First-principles data

Compound & Symmetry & Case & Method & Remark & Result \\
\hline
polar o-phase (Pca21) Hf$_{0.5}$Zr$_{0.5}$O$_{2}$ (010) film with 6 layers of metal ions and vacuum on both sides & - & alternating hafnium and zirconium planes, polar along c, 1 by 2 cell, both faces bare & r²SCAN+rVV10 & not checked against measurements; it may have no barrier to the lower form; only metastable; the k-mesh can miss a band edge & IP (average of both sides) 7.39 eV; electron affinity referenced to the mean vacuum level of the two surfaces 3.21 eV; theoretical energy band gap (counting any surface states) 4.19 eV \\
3C-SiC & F$\bar{4}$3m, cubic & O$_\text{C}$, 3C polytype, charge +1, spin 1/2, about Td symmetry, nucleus: C with 4 Si at 1.89 Å, 5.53 Å from the atom with the most spin, mean of 8 alike & r²SCAN on HSE06 geometries & the cell is far too small for this state & atomic spin population (Voronoi partitioning) 0.002 electrons \\
the gas-phase ion-pair formation e⁻ + RuH(PF3)4 → RuH(PF3)3⁺ + PF3⁻ + e⁻ & - & - & r²SCAN-D4//ωB97X-D3(BJ) & not checked against measurements & 0 K thermochemical threshold energy 9.31 eV \\
amorphous In-Ga-Zn oxide (In:Ga:Zn = 2:1:3) & - & In atom (bonded to 6 O at 2.08 to 2.41 Å), defect-free, quenched sample 1 & r²SCAN with semicore states & such values missed their lab check, which had only other elements; a learned potential made the glass & indium-115 quadrupolar coupling C_Q -269 MHz \\
polar o-ZrO$_{2}$ co-doped on the cation sublattice with Y (12.5%) and Nb (12.5%) & - & zero external stress, one special quasi-random Zr$_{24}$Y$_{4}$Nb$_{4}$O$_{64}$ cell, domain-wall-free switching with interchange of the spacer and polar layers & r²SCAN+rVV10 & - & mean anion travel with respect to the cation sublattice 0.562 Å; average effective charge carried by an anion during switching -1.97 e \\
I substituting for Se in free-standing monolayer 2H-WSe$_{2}$ & - & - & rev-vdW-DF2 & a lower bound, as the guest's own compounds aren't counted; not checked against measurements & neutral defect formation energy under W-rich conditions, with μ_I referenced to solid I 1.62 eV; neutral defect formation energy under Se-rich conditions, with μ_I referenced to solid I 2.36 eV \\
wurtzite AlN with Dy on 33.3% of the cation sites & - & stress-free, one quasi-random Al32Dy16N48 cell & r²SCAN+rVV10 & - & ε$_{⊥}$(0) relative to c at fixed strain 10.27; clamped static relative permittivity along the c axis 13.25 \\
gaseous AlH(NMe2)2 & - & name: bis(dimethylamido)hydridoaluminium & r²SCAN-D4//ωB97X-D3(BJ) & not checked against measurements; the ion is at best metastable & AEA 0.02 eV; vertical detachment energy (VDE) of the anion 0.89 eV \\